1. single gas-phase pair of neutral V and Ru atoms, lowest electronic state found, spin-unrestricted: scalar-relativistic r2SCAN net unpaired electron count at an internuclear distance of 0.6 Å 3, net unpaired electron count at an internuclear distance of 0.7 Å 1, net unpaired electron count at an internuclear distance of 0.8 Å 1, net unpaired electron count at an internuclear distance of 0.9 Å 1, net unpaired electron count at an internuclear distance of 1 Å 1, net unpaired electron count at an internuclear distance of 1.1 Å 1
2. amorphous InGaZnO_x (In/Ga/Zn molar ratio 4/2/3), In atom (neighbours O at 2.06, 2.10, 2.11, 2.17 and 2.22 Å; nearest metal In at 3.24 Å; 4.01 Å from the defect) at an O vacancy (charge +1; the missing O was bonded to 2 In and 1 Ga; nearest metals Ga at 1.7 Å, In at 2.0 Å, In at 2.1 Å, In at 3.1 Å and Ga at 3.2 Å): LAK on r2SCAN geometries (remark: not checked against measurements; a learned potential made the glass; the isotropic part lacks core polarization; this form is never the stable one in HSE06) A_iso(¹¹⁵In) 154 MHz, weakest principal hyperfine coupling to the indium-115 nucleus 148 MHz, ¹¹⁵In A-tensor principal value (middle by absolute value) 149 MHz, ¹¹⁵In hyperfine coupling tensor principal component (largest in magnitude) 164 MHz
3. InGaZnO4 in the amorphous state, O atom (bonded to 1 In and 3 Zn at 1.94 to 2.33 Å), defect-free, quenched sample 1: r2SCAN with semicore states (remark: such values missed their lab check; a learned potential made the glass) ¹⁷O quadrupolar coupling constant C_Q 3.73 MHz
4. Si0.5Ge0.5(100), with OH on each dimer's Si and H on its Ge, on alternate sides of the row, butanethiol adsorbed, 1.22 nm² cell: transition-state theory on optB88-vdW//r2SCAN+rVV10 (remark: not checked against measurements; one random arrangement of the alloy) Arrhenius E_a for molecular desorption at 250 °C 0.66 eV, 150 °C rate constant for desorption as the intact molecule, as log10(k/s⁻¹) 9.4, 250 °C rate constant for desorption as the intact molecule, as log10(k/s⁻¹) 10.9, 350 °C rate constant for desorption as the intact molecule, as log10(k/s⁻¹) 11.9, 450 °C rate constant for desorption as the intact molecule, as log10(k/s⁻¹) 12.6